## Ba2CuO2ClBr (I4mm)
r2SCAN meta-GGA results
density of states within about 0.2 eV of the Fermi level: 0.128 states/eV per atom